First-principles data

InGaZnO4 in a low-density amorphous state at 5.53 g/cm³, O atom (bonded to 2 In, 1 Ga and 1 Zn; to 2 In and 1 Ga without the defect; 3.43 Å from the defect) at an O vacancy holding one H (charge +1; as H on metal; the missing O was bonded to 3 Ga and 1 Zn; nearest metals Ga at 2.1 Å, Zn at 2.2 Å, Ga at 2.4 Å, Ga at 2.5 Å and Ga at 3.1 Å) / HSE06 on r2SCAN geometries (remark: such values missed their lab check; a learned potential made the glass; the structure isn't a minimum in HSE06) / nuclear quadrupole coupling constant C_Q of ¹⁷O: 3.49 MHz